{"compound": "Hf on Ti's site in amorphous Ti42Si8N50", "system": "mean over sites", "method": "r²SCAN", "remark": "not checked against measurements; a learned potential made the glass; sites were chosen for an easy hop of the host's atom", "binding energy to a neighbouring Ti vacancy (positive if they attract) [eV]": 0.04, "barrier to hop into a neighbouring Ti vacancy [eV]": 0.94, "activation energy of the vacancy hop relative to Ti's own (barrier difference less binding) [eV]": -0.31}
{"compound": "K on Ti's site in amorphous Ti35Al15N50", "system": "mean over sites", "method": "r²SCAN", "remark": "not checked against measurements; a learned potential made the glass; only 1 site gave a value; sites were chosen for an easy hop of the host's atom", "binding energy to a neighbouring Ti vacancy (positive if they attract) [eV]": 1.29, "barrier to hop into a neighbouring Ti vacancy [eV]": 0.17}
{"compound": "Al atom occupying an Ti site in amorphous Ti35Al15N50", "system": "avg. over sites", "method": "r²SCAN", "remark": "not checked against measurements; a learned potential made the glass; sites were chosen for an easy hop of the host's atom", "binding energy to a neighbouring Ti vacancy (positive if they attract) [eV]": -0.03, "activation energy of the vacancy hop relative to Ti's own (barrier difference less binding) [eV]": -0.24}
{"compound": "Pd on Ti's site in amorphous Ti42Si8N50", "system": "mean over sites", "method": "r²SCAN", "remark": "not checked against measurements; a learned potential made the glass; some hops differ from the host atom's; only 2 sites gave a value; sites were chosen for an easy hop of the host's atom", "binding energy to a neighbouring Ti vacancy (positive if they attract) [eV]": -0.29}